First-principles data

We ran HSE06 on Sr3Al2Mo3O6N6 (space group No. 206) and found that its calculated band gap is 3.29 eV.
We ran HSE06 on LaBiO2Te (space group I4mm) and found that its calculated band gap is 1.45 eV.
When Ba3Nb2VO9 (space group No. 164) is calculated with HSE06, the calculated band gap is 1.23 eV.
When Zr3Ni2Si3 (space group No. 63) is calculated with r2SCAN, the calculated band gap is 0.00 eV.
When BaPd2Se3 (space group No. 92) is calculated with HSE06, the calculated band gap is 1.26 eV.
When LuAu3Sc2O6 (space group No. 193) is calculated with r2SCAN, the calculated band gap is 2.40 eV.
We ran r2SCAN on WNi6Ge (space group No. 123) and found that its calculated band gap is 0.00 eV.
When TlHo3(AsO4)4 (space group No. 115) is calculated with HSE06 (remark: 4f levels left out), the calculated band gap is 3.88 eV.